{"compound": "α-cristobalite SiO2(101) with OSiMe3 and OH coverages of 2.4 and 2.4 nm⁻²", "system": "surface Si atom (bonded to O and 2 C, and to Si of the adsorbate; 1.4 Å below the adsorbate-free surface's top heavy atom) beside reacted SiF2 (turned into CH3F2Si (with CH3 from the slab, on Si)), coverage 0.61 per nm²", "method": "r²SCAN+rVV10", "remark": "one of several forms of this termination; other products may be lower", "Si-O bond distance [Å]": 1.67, "Si-C bond length (min) [Å]": 1.86, "max. Si-C bond distance [Å]": 1.87, "Si–Si bond distance to the adsorbed species [Å]": 2.37}